Computed values

formula  space group  case  method  result
Ta4Co7Cu  C2/m  +1% biaxial strain in the (100) plane, other dimensions held  DFT-LDA  density of states within about 0.4 eV of the Fermi energy 1.373 states/eV per atom
FePt3Ni2  P2/m  -1.6% biaxial strain in the (001) plane  GGA-PBEsol  net magnetization 0.8 Bohr magnetons per atom